Calculated properties

formula; space group; method; formation energy [eV/atom]
CsCuMoS4; I-4; r²SCAN; -0.90
Zr3PtB3; Cmmm; r²SCAN; -0.97